Computed values

| compound | case | theory | remark | distance from O to C (the 2 nearest C) [Å] | stretching force constant between O and C (the 2 nearest C) [eV/Å²] | distance from O to C (the 3rd to 4th nearest C) [Å] | stretching force constant between O and C (the 3rd to 4th nearest C) [eV/Å²] |
|---|---|---|---|---|---|---|---|
| diamond (carbon) | substitutional O impurity, charge state -2 | hybrid DFT (HSE06) | from a small supercell, whose images affect the defect strongly | 1.36 | 25.8 | 2.11 | 11.4 |